Computed values

r2SCAN gives a (210)-oriented tetragonal MnSn2O6 surface [P42/mnm, no. 136] (remark: may be polar) a surface energy of 1.48 J/m².

r2SCAN gives tetragonal CaCo2Si2 [I4/mmm, no. 139] a formation energy of -0.55 eV per atom.

r2SCAN gives a (10-14)-oriented rhombohedral Bi10Te3 surface [R-3m, no. 166] a work function of 4.10 eV.

r2SCAN gives Sr7SnSb2O2 [I4/mmm] (no spin) a volume of 29.2 Å³ per atom.